DFT results

Pt$_2$ZrSi$_2$(1 0 0) slab (space group P4/nmm), 3.9 Å thick layer
functional: GGA-PBEsol
work function: 4.2 eV